Computed values

Q: What does GGA-PBEsol give for La2RhSn4(0 1 0) (space group Amm2) (t_film = 4.6 Å)?
A: The surface formation energy is 1.02 J/m².

Task: estimate the PET-MAD-S 1.6 (machine-learned potential) result for the (010) surface of Ba3In2As4 (space group C2/m) (8.8 Å film).
Answer: surface formation energy 0.65 J/m²

Task: estimate the vdW-DF result for the (010) surface of Ru5Pt2 (space group Immm) (7.6 Å film) (remark: doubtful: it includes the strain energy of another functional's geometry).
Answer: surface formation energy 2.51 J/m²

Q: What does r²SCAN+SOC give for ScZr4Cu(1 1 0) (space group P4/mmm) (t_film = 8.9 Å) (remark: doubtful: it includes the strain energy of another functional's geometry)?
A: The surface formation energy is 1.55 J/m².

Task: estimate the HSE06 result for Cu4Zn4Al(1 0 0) (space group I4/mmm) (t_film = 7.8 Å) (remark: doubtful: it includes the strain energy of another functional's geometry).
Answer: surface formation energy 1.27 J/m²

Q: What does SevenNet-0 (machine-learned potential) give for PtPd3(11-20) (space group P-6m2) (t_film = 5.5 Å)?
A: The surface formation energy is 1.53 J/m².

Task: estimate the LDA result for CdZn4S2Se3(11-20) (space group R3m) (t_film = 6.0 Å) (remark: doubtful: it includes the strain energy of another functional's geometry).
Answer: surface formation energy 0.55 J/m²

Q: What does GGA-PBEsol give for PdAu4Ag3(1 0 0) (space group I4/mmm) (t_film = 10.1 Å)?
A: The surface formation energy is 1.26 J/m².

Q: What does GGA-PBEsol give for the (110) surface of CrNi4 (space group I4/m) (3.9 Å film)?
A: The surface formation energy is 2.99 J/m².

Q: What does r²SCAN give for EuHg(1 1 0) (space group Pm-3m) (t_film = 13.4 Å)?
A: The surface formation energy is 0.67 J/m².

Q: What does PET-OMat-S (machine-learned potential) give for HfMo2N3(10-10) (space group P6322) (t_film = 8.7 Å)?
A: The surface formation energy is 2.08 J/m².

Q: What does GGA-PBEsol give for the (110) surface of Ta5Mn4Rh (space group P4/mmm) (8.5 Å film)?
A: The surface formation energy is 2.91 J/m².

Q: What does GGA-PBEsol give for Mg2Pb3S4Se(11-20) (space group R-3m) (t_film = 8.0 Å) (remark: doubtful: the cells may differ in a second way, such as a distortion that only some of them made, so their differences needn't come from the stated change)?
A: The surface formation energy is 0.41 J/m².

Q: What does PET-MAD-S 1.6 (machine-learned potential) give for chalcopyrite copper gallium diselenide(1 1 0) (t_film = 5.9 Å)?
A: The surface formation energy is 0.42 J/m².

Q: What does HISS+SOC give for Pb2SSe(1 1 0) (space group I41/amd) (t_film = 6.4 Å) (remark: doubtful: it includes the strain energy of another functional's geometry)?
A: The surface formation energy is 0.59 J/m².

Task: estimate the HSE12s result for the (101) surface of Sc6C2Bi3 (space group I4/mmm) (13.0 Å film) (remark: doubtful: it includes the strain energy of another functional's geometry).
Answer: surface formation energy 0.97 J/m²

Q: What does PET-OMat-S (machine-learned potential) give for MnCo3Al4(1 1 0) (space group P4/mmm) (t_film = 8.0 Å)?
A: The surface formation energy is 2.00 J/m².

Q: What does rev-vdW-DF2 give for sodium azide(10-10) (space group R-3m) (t_film = 5.3 Å) (remark: doubtful: it includes the strain energy of another functional's geometry)?
A: The surface formation energy is 0.53 J/m².

Task: estimate the MACE-MPA-0 (machine-learned potential) result for the (110) surface of KCuH2 (space group C2/m) (8.3 Å film) (remark: doubtful).
Answer: surface formation energy 0.44 J/m²

Q: What does r²SCAN+SOC give for the (010) surface of BaPd2Al5 (space group Immm) (18.3 Å film) (remark: doubtful: it includes the strain energy of another functional's geometry)?
A: The surface formation energy is 1.15 J/m².

Task: estimate the r²SCAN result for Ca4RhAg3(10-10) (space group R-3m) (t_film = 4.4 Å).
Answer: surface formation energy 0.72 J/m²

Task: estimate the HSE06 result for SrLa4Te5(1 0 0) (space group I4/mmm) (t_film = 9.1 Å) (remark: doubtful: it includes the strain energy of another functional's geometry).
Answer: surface formation energy 0.70 J/m²

Q: What does MACE-MPA-0 (machine-learned potential) give for Mg2Ir2Si(1 0 0) (space group P4/mbm) (t_film = 12.2 Å)?
A: The surface formation energy is 1.69 J/m².

Task: estimate the HSE06 result for CdZn4Se4Te(11-20) (space group R3m) (t_film = 6.1 Å).
Answer: surface formation energy 0.28 J/m²